First-principles data

HfTiO (Cmmm), (310) surface
functional: r²SCAN
surface energy γ: 1.92 J/m^2

3R-CuRhO₂ (112̄0) surface
functional: r²SCAN+rVV10
surface energy γ: 1.80 J/m^2

tetragonal Y₂Au₆Cd (110) surface (I4/mmm, no. 139)
functional: r²SCAN
surface energy γ: 0.82 J/m^2

orthorhombic CdSbAs (110) surface (Pna2₁, no. 33)
functional: r²SCAN
surface energy γ: 0.41 J/m^2